Computed values

Crystal	Case	Theory	Remark	Stable charge q for E<sub>F</sub> at the VBM of monoclinic ZrO<sub>2</sub> [e]	Stable charge state at E<sub>F</sub> = E<sub>CBM</sub> of monoclinic ZrO<sub>2</sub> [e]
interstitial H near the interface of monoclinic ZrO2(001) on amorphous SiO2	0.1 Å into the amorphous SiO2 from interface 1, bonded to 1 O at charge +1, bonded to 1 Si + 1 Zr at charge -1	HISS	one site in one model; shallow levels aren't counted	1	-1